Simulation summary

vdW-DF3-opt1 gives a neutral zirconium vacancy (site 3 of 3) in trigonal Hf₃Zr₃C₂N₄ (P3m1) (supercell of 36 atoms) an electronic density of states near the Fermi level (within about 0.4 eV) of 0.237 states/eV per atom. GGA-PBEsol gives indium on the aluminum site (site 3 of 4) in trigonal Ag₂Cu₃Al₂ (P3m1) (6.25% In doping) an electronic density of states near the Fermi level (within about 0.4 eV) of 0.257 states/eV per atom. HSE06 gives orthorhombic Pt₃Ir₂Al (Cmmm) an electronic density of states near the Fermi level (within about 0.4 eV) of 0.730 states/eV per atom. r²SCAN gives rhombohedral Ba₂Pd₆GaAs (R3̄m) (remark: doubtful: the average over energy may be far from the value at the Fermi level itself, and can even change the other way) an electronic density of states near the Fermi level (within about 0.4 eV) of 0.325 states/eV per atom. HSEsol gives lithium on the silver site in tetragonal Ti₂Ag (I4/mmm) (on 1 of 9 sublattice sites) an electronic density of states near the Fermi level (within about 0.4 eV) of 0.449 states/eV per atom. WC predicts that rhodium on the arsenic site in tetragonal Cu₃AsS₄ (on 1 of 4 sublattice sites) has an electronic density of states near the Fermi level (within about 0.4 eV) of 0.279 states/eV per atom. r²SCAN+rVV10 gives iron on the indium site in CsCl-type RhIn (Pm3̄m) (on 1 of 16 sublattice sites) an electronic density of states near the Fermi level (within about 0.4 eV) of 0.485 states/eV per atom, a degree of spin polarisation around EF of -6.94 %, a net spin magnetisation per cell of 4.421 Bohr magnetons and a largest atomic spin magnetic moment of 3.494 Bohr magnetons. r²SCAN+rVV10+SOC predicts that a neutral yttrium vacancy in tetragonal Y₂AgGa₉ (P4/mmm) (supercell of 24 atoms) has an electronic density of states near the Fermi level (within about 0.4 eV) of 0.345 states/eV per atom.